HSE06 gives a hafnium–oxygen divacancy in HfZrO4 (Pc) (polar orthorhombic phase, Hf and Zr in alternate (001) planes, charge -3, spin 1/2, on the O site with 2 Hf and 1 Zr at a mean 2.11 Å, about C1 symmetry, nucleus: Hf with 7 O at 2.04 to 2.24 Å, 3.4 Å from the atom with the most spin) (remark: hardly checked against measurements for such a metal; the isotropic part lacks core polarization) a ¹⁷⁷Hf A-tensor eigenvalue of smallest magnitude of 8.94 MHz, a principal component of A(¹⁷⁷Hf) with the second-largest magnitude of 9.36 MHz and a ¹⁷⁷Hf principal hyperfine coupling constant (largest in magnitude) of 9.70 MHz.

HSE06 + Boltzmann transport with a constant relaxation time gives PbNbS2 (P63/mmc) (relaxed using the r2SCAN functional) (remark: the same calculation in r2SCAN missed its lab check on Hall coefficients for a constant mean free path; so anisotropic that a polycrystal's value can lie far from the mean) a weak-field ordinary Hall coefficient at 295 K with the magnetic field along the a axis of 3.00 ×10⁻¹⁰ m³/C, a 295 K low-field ordinary Hall coefficient (B along c, electrons negative, holes positive) of 1.28 ×10⁻¹⁰ m³/C and a 295 K ordinary Hall coeff. (low field, avg. over directions, − for electrons, + for holes) of 2.43 ×10⁻¹⁰ m³/C.

optB88-vdW//PBE0-D3(BJ) predicts that the gas-phase reaction SiCl2I2 → SiCl2 + I2 (remark: not checked against measurements) has a heat of reaction, ΔH, at 298 K of 247.9 kJ/mol.

r2SCAN+rVV10 predicts that the etch step (*Si)(*SiH)SiF2 + F(g) → (*SiH)SiF3 + *Si• (F• breaking the Si-Si back bond; once the site has reacted with 1 HF) on mono-H-terminated Si(110), one H per top-layer Si (surface unit cell of 1.25 nm²) (remark: not checked against measurements) has a reaction energy from the separated reactants to the product of -4.62 eV.

r2SCAN+rVV10 predicts that a wurtzite Al0.75Y0.25N(0001) film sandwiched between two Cu(111) electrodes under short-circuit boundary conditions (8-cation-layer monodomain film, minority cations ordered in zigzag chains, sharp interfaces, fcc Cu electrodes strained to the film lattice, layer index increasing in the direction of the polarization) (remark: not checked against measurements) has an electronic density of states D(EF) in cation layer 7 of 0.013 per eV per cation and an electronic density of states D(EF) in cation layer 8 of 0.051 per eV per cation.

PBEsol predicts that an In substitutional in fcc Cu (remark: this method missed its lab check) has a relaxation volume ΔV_rel of 9.4 Å³, a dE_f/dε for biaxial strain in the (111) plane, tension positive of -127 meV/% and a strain derivative of the defect formation energy under uniaxial tension along [100] of -17 meV/%.

r2SCAN+rVV10//rev-vdW-DF2 predicts that cleavage of CCCC* into CCC* and adsorbed carbon on θ-CuAl2(001) terminated by Al (remark: the same calculation in rev-vdW-DF2 missed its lab check; a much lower path may exist) has a barrier height from the adsorbed reactant to the transition state of 1.47 eV.

ωB97M-V//ωB97X-D3(BJ) predicts that the gas-phase ion-pair formation e⁻ + GeEtCl2 → GeCl2⁻ + C2H5⁺ + e⁻ (remark: not checked against measurements) has a thermodynamic threshold (T = 0 K) of 7.69 eV.

transition-state theory on ωB97M-V//r2SCAN+rVV10 predicts that the reaction CH3* + H* → CH4(g) (recombinative desorption) at two bonded surface atoms (Si-CH3 and C-H) on otherwise H-covered 4H-SiC(11-20) (1.07 nm² cell) (remark: r2SCAN+rVV10 missed its lab check on barriers) has a log10 k (k in s⁻¹) at 1100 °C of 0.5, a log10 k (k in s⁻¹) at 1350 °C of 2.6 and a log10 k (k in s⁻¹) at 1600 °C of 4.1.

r2SCAN gives an O atom (bonded to 1 In, 1 Ga and 1 Zn; 3.89 Å from the defect) at interstitial H (charge +1; as a hydroxyl; nearest metals Zn at 2.3 Å, Zn at 2.4 Å, In at 2.6 Å, Zn at 2.7 Å and Ga at 2.9 Å) in amorphous InGaZnO4 of low density (4.75 g/cm³) (remark: such values missed their lab check; a learned potential made the glass) an electric quadrupole coupling constant C_Q of the O-17 nucleus of -5.28 MHz and an EFG tensor asymmetry of 0.89.

HISS gives a C interstitial defect in monoclinic HfO2 (total spin moment of 0 μB in the 0 charge state and 1 μB in the -1 charge state, with a metastable structure in the 0 charge state) (remark: a lower electronic state was found; one charge is never the lowest (negative U); the host also self-traps holes; such barriers missed their lab check, and real ones can be far lower) a Marcus barrier for hole capture in charge state -1 of 1.22 eV.

HSE06 band edges on the r2SCAN+rVV10 line-up gives a wurtzite AlN(0001) film sandwiched between two Pd(111) electrodes under short-circuit boundary conditions (single-domain film of 8 cation layers, abrupt interfaces, fcc-Pd coherently strained to the film) (remark: this method missed its lab check) an EC − EF at the interface that the polarisation points away from of 3.70 eV, an electron injection barrier at the electrode to which the polarization points of 3.33 eV, a p-type Schottky barrier with polarisation pointing away from the interface of 1.96 eV and a hole Schottky barrier height with polarization pointing toward the interface of 2.33 eV.

LDA gives Gd-substituted AlN in the layered hexagonal phase, kept flat, with Gd at 8.33% cation-site occupancy (εxx = εyy = -2% referred to the wurtzite phase's (0001) plane, one SQS realization, Al44Gd4N48) (remark: not checked against measurements) a relative energy with respect to the wurtzite film of 558.3 meV per formula unit.

r2SCAN predicts that interstitial O in amorphous In-Ga-Zn oxide (In:Ga:Zn = 2:3:1) (at a site where it rests at charge 0 as a peroxide ion, with O bonded to Ga at 1.94 Å, In at 2.12 Å, and O bonded to Ga at 2.00 Å, In at 2.61 Å) (remark: a learned potential made the glass; not checked against measurements, and a related check on crystals missed; a single hole may be bound too weakly; one site in one model; includes a lasting rearrangement of the glass) has a (0/-1) defect level below the bottom of the conduction band of 1.38 eV, a (-1/-2) defect level below the bottom of the conduction band of 1.29 eV, a (0/-1) defect level above the top of the valence band of 0.10 eV and a (-1/-2) defect level above the top of the valence band of 0.20 eV.

scalar-relativistic LDA gives an isolated pair of neutral Tc and Pd atoms (lowest electronic state found, relative to the separate atoms) (remark: not checked against measurements) a potential energy of interaction with the atoms 0.7 Å apart of 943.6 eV, a potential energy of interaction with the atoms 0.8 Å apart of 544.7 eV, a potential energy of interaction with the atoms 0.9 Å apart of 319.0 eV, a potential energy of interaction with the atoms 1 Å apart of 191.1 eV, a potential energy of interaction with the atoms 1.1 Å apart of 115.8 eV and a potential energy of interaction with the atoms 1.2 Å apart of 69.96 eV.

LAK on r2SCAN geometries predicts that an In atom (bonded to 4 O at 2.02 to 2.15 Å) in In2O3 in the amorphous phase (pristine, quenched model 2) (remark: such values missed their lab check, which had only other elements; a learned potential made the glass) has a QCC C_Q for In-115 of 190 MHz.